First-principles data

Task: estimate the RPBE result for tetragonal PbTiO3 (P4mm) (remark: it relaxed far from the starting structure).
Answer: lattice constant a 3.867 Å and lattice constant c 5.016 Å
When PbTiO3 (P4mm) is measured, a = 3.9, c = 4.142 Å (tetragonal perovskite, 298 K, X-ray powder diffraction).